[HSE06 on r2SCAN geometries] amorphous indium gallium zinc oxide with an atomic ratio of In:Ga:Zn = 1:4:1, O atom (bonded to 1 In, 2 Ga and 1 Zn; 2.90 Å from the defect) at an O vacancy holding one H (charge +1; as H on metal; the missing O was bonded to 1 In, 1 Ga and 1 Zn; nearest metals Ga at 1.9 Å, In at 2.2 Å, Zn at 2.2 Å, Ga at 3.4 Å and Ga at 3.6 Å) (remark: such values missed their lab check; a learned potential made the glass): quadrupole coupling C_Q of ¹⁷O = 3.91 MHz
[HSE06 on r2SCAN geometries] non-crystalline In-Zn oxide of metal composition In:Zn = 2:1, O atom (bonded to 2 In and 2 Zn at 1.95 to 2.24 Å), pristine, quenched model 5 (remark: such values missed their lab check; a learned potential made the glass): quadrupole coupling C_Q of ¹⁷O = 2.73 MHz
[HSE06 on r2SCAN geometries] non-crystalline In-Ga oxide of metal composition In:Ga = 2:1, O atom (bonded to 2 In and 1 Ga; 3.31 Å from the defect) at interstitial H (charge -1; as H on metal; nearest metals In at 1.9 Å, In at 2.0 Å, In at 2.3 Å, Ga at 3.2 Å and In at 3.3 Å) (remark: such values missed their lab check; a learned potential made the glass; usually not the lowest form at this charge): quadrupole coupling C_Q of ¹⁷O = 4.54 MHz
[HSE06 on r2SCAN geometries] amorphous indium gallium zinc oxide with an atomic ratio of In:Ga:Zn = 1:2:1, O atom (bonded to 1 In, 1 Ga and 1 Zn at 1.84 to 2.07 Å), pristine, quenched model 7 (remark: such values missed their lab check; a learned potential made the glass): quadrupole coupling C_Q of ¹⁷O = -4.01 MHz
[r2SCAN] amorphous In-Ga-Zn oxide (In:Ga:Zn = 3:1:2), O atom (bonded to 3 In and 1 Zn; 3.84 Å from the defect) at an O vacancy with one H 3.6 Å away (charge -1; as H on metal; the missing O was bonded to 3 In and 1 Ga; the metals nearest to the vacant site are Zn at 1.5 Å, Ga at 1.6 Å, In at 2.5 Å, Zn at 2.8 Å and Zn at 3.5 Å) (remark: such values missed their lab check; a learned potential made the glass; it may ionize in a larger cell; metals trap two of the electrons, and in HSE06 such forms are almost never as stable as charge +1): quadrupole coupling C_Q of ¹⁷O = 2.20 MHz, field-gradient asymmetry η = 0.75
[r2SCAN] non-crystalline In-Ga oxide of metal composition In:Ga = 3:1, O atom (bonded to 3 In and 1 Ga; 3.06 Å from the defect) at interstitial H (charge +1; as a hydroxyl; nearest metals Ga at 2.4 Å, In at 2.6 Å, In at 2.7 Å, In at 3.4 Å and In at 3.6 Å) (remark: such values missed their lab check; a learned potential made the glass): quadrupole coupling C_Q of ¹⁷O = 2.53 MHz, field-gradient asymmetry η = 0.44
[LAK on r2SCAN geometries] amorphous In-Ga-Zn oxide (In:Ga:Zn = 1:1:4), O atom (bonded to 2 In and 2 Zn; 3.36 Å from the defect) at an O vacancy (charge 0; the missing O was bonded to 2 In and 2 Zn; nearest metals In at 1.5 Å, Zn at 1.8 Å, Zn at 2.2 Å, Ga at 3.0 Å and In at 3.1 Å) (remark: such values missed their lab check; a learned potential made the glass): quadrupole coupling C_Q of ¹⁷O = 1.41 MHz
[HSE06 on r2SCAN geometries] amorphous indium gallium zinc oxide with an atomic ratio of In:Ga:Zn = 4:1:1, O atom (bonded to 1 In, 1 Ga and 2 Zn at 1.83 to 2.37 Å), pristine, quenched model 5 (remark: such values missed their lab check; a learned potential made the glass): quadrupole coupling C_Q of ¹⁷O = 3.61 MHz
[r2SCAN] non-crystalline In-Zn oxide of metal composition In:Zn = 1:2, O atom (bonded to 1 In and 3 Zn; 3.26 Å from the defect) at interstitial H (charge -1; as H on metal; nearest metals Zn at 1.7 Å, In at 2.0 Å, Zn at 2.7 Å, In at 2.8 Å and Zn at 2.9 Å) (remark: such values missed their lab check; a learned potential made the glass; usually not the lowest form at this charge; includes a lasting rearrangement of the glass): quadrupole coupling C_Q of ¹⁷O = -2.61 MHz, field-gradient asymmetry η = 0.60
[HSE06 on r2SCAN geometries] amorphous indium gallium zinc oxide with an atomic ratio of In:Ga:Zn = 2:1:3, O atom (bonded to 2 In and 2 Zn; 2.77 Å from the defect) at an O vacancy (charge +2; the missing O was bonded to 2 In and 1 Zn; nearest metals Zn at 2.1 Å, In at 2.4 Å, In at 2.8 Å, Zn at 3.1 Å and Zn at 3.1 Å) (remark: such values missed their lab check; a learned potential made the glass; includes a lasting rearrangement of the glass): quadrupole coupling C_Q of ¹⁷O = -2.28 MHz
[r2SCAN] non-crystalline In-Ga oxide of metal composition In:Ga = 1:2, O atom (bonded to 1 In and 2 Ga; 2.25 Å from the defect) at interstitial H (charge +1; as a hydroxyl; nearest metals Ga at 2.4 Å, Ga at 2.5 Å, In at 3.0 Å, Ga at 3.2 Å and Ga at 3.3 Å) (remark: such values missed their lab check; a learned potential made the glass; includes a lasting rearrangement of the glass): quadrupole coupling C_Q of ¹⁷O = 6.20 MHz, field-gradient asymmetry η = 0.34
[HSE06 on r2SCAN geometries] non-crystalline Ga-Zn oxide of metal composition Ga:Zn = 1:5, O atom (bonded to 1 Ga and 2 Zn at 1.81 to 1.92 Å) (the lower in coupling of 2 such), pristine, quenched model 6 (remark: such values missed their lab check; a learned potential made the glass): quadrupole coupling C_Q of ¹⁷O = 4.39 MHz